Computed values

r2SCAN on HSE06 geometries run on monoclinic ZrO2 (P21/c), Ni on Zr's site, charge -1, spin 1/2, about C1 symmetry, nucleus: O with 3 Zr at 2.10 to 2.21 Å and 1 Ni at 2.17 Å, 2.17 Å from the atom with the most spin finished: oxygen-17 quadrupole coupling constant (QCC) = -1.85 MHz, Voronoi atomic spin population ρ = 0.068 electrons
r2SCAN on HSE06 geometries run on alpha-Al2O3, complex formed by substitutional gallium on the aluminum site and interstitial oxygen, charge +1, spin 1/2, about C1 symmetry, nucleus: O with 1 O at 1.32 Å and 1 Al at 1.77 Å, part of the defect and with the most spin finished: oxygen-17 quadrupole coupling constant (QCC) = 15.1 MHz, Voronoi atomic spin population ρ = 0.480 electrons
r2SCAN on HSE06 geometries run on ZnO, complex formed by substitutional copper on the zinc site and substitutional sulfur on the oxygen site, charge +2, spin 1/2, about C1 symmetry, nucleus: O with 1 Cu at 1.82 Å and 3 Zn at 1.97 to 2.03 Å, 1.82 Å from the atom with the most spin, mean of 2 alike finished: oxygen-17 quadrupole coupling constant (QCC) = -1.39 MHz, Voronoi atomic spin population ρ = 0.091 electrons
r2SCAN on HSE06 geometries run on hafnon (HfSiO4), complex formed by substitutional phosphorus on the silicon site and substitutional phosphorus on the silicon site, charge -1, spin 1/2, about C1 symmetry, nucleus: O with 1 P at 1.72 Å and 2 Hf at 2.11 to 2.12 Å, 1.72 Å from the atom with the most spin, the higher in isotropic coupling's size of 2 such (remark: this charge is never the stable one) finished: oxygen-17 quadrupole coupling constant (QCC) = -3.78 MHz, Voronoi atomic spin population ρ = 0.111 electrons
HSE06 run on rutile (TiO2), substitutional silver on the titanium site, charge -2, spin 1/2, about C2h symmetry, nucleus: O with 2 Ti at 1.81 to 1.85 Å and 1 Ag at 2.30 Å, 2.3 Å from the atom with the most spin, mean of 2 alike (remark: the sign means little, as η is near 1) finished: oxygen-17 quadrupole coupling constant (QCC) = 1.13 MHz, η_EFG = 0.93
HSE06 run on m-HfO2, complex formed by substitutional lanthanum on the hafnium site and substitutional lanthanum on the hafnium site, charge -1, spin 1/2, about C1 symmetry, nucleus: O with 3 Hf at 2.06 to 2.13 Å, 2.51 Å from the atom with the most spin (remark: this charge is never the stable one; the sign means little, as η is near 1) finished: oxygen-17 quadrupole coupling constant (QCC) = -1.18 MHz, η_EFG = 0.96
r2SCAN on HSE06 geometries run on C-type Y2O3, substitutional scandium on the yttrium site, charge +1, spin 1/2, on the Y site with 6 O at a mean 2.28 Å, about C1 symmetry, nucleus: O with 4 Y at 2.23 to 2.35 Å, 2.98 Å from the atom with the most spin finished: oxygen-17 quadrupole coupling constant (QCC) = -1.00 MHz, Voronoi atomic spin population ρ = 0.041 electrons
r2SCAN on HSE06 geometries run on beta-Ga2O3 (C2/m), Be on Ga's site next to Li on Ga's site, charge -2, spin 1/2, on the Ga site with 4 O at a mean 1.84 Å and the Ga site with 6 O at a mean 2.00 Å, about C1 symmetry, nucleus: O with 1 Be at 1.69 Å, 1 Ga at 1.88 Å and 1 Li at 2.26 Å, with the most spin finished: oxygen-17 quadrupole coupling constant (QCC) = -11.9 MHz, Voronoi atomic spin population ρ = 0.793 electrons